Computed values

## Ce-alloyed polar Pca2₁ Hf0.5Zr0.5O2 with Ce on 12.5% of cation sites, Hf14Zr14Ce4O64 SQS (one configuration), (111) film strained biaxially by +2%, collective polarization reversal with role reversal of polar and spacer layers
r²SCAN+rVV10 results
remark: the band's highest image may be no saddle; another path to the same state is lower
saddle-point volume per cation site: 36.61 Å3
calculated band gap (at the transition state): 2.38 eV

## single Ar atom inserted into amorphous WN, mean of the supercells, without zero-point correction
r2SCAN meta-GGA results
remark: not checked against measurements; leaves out a cell with no converged saddle; for H in metallic glasses such barriers are mostly above the measured ones; a learned potential made the glass
permeation activation energy per atom relative to Ar gas: 9.52 eV